Crystal; Symmetry; System; Method; Result
B2 CuPd; -; Mg_Pd, 25% Mg; mBEEF; near-Fermi-level density of states (DOS, window half-width ≈ 0.4 eV) 0.311 states/eV per atom
Al2Ga5InN8; P-42m; neutral Al_i, 32-atom cell; HSE; "computed maximum gap around the Fermi energy 1.569 eV; computed HOMO-LUMO energy gap ΔEHL 0.000 eV"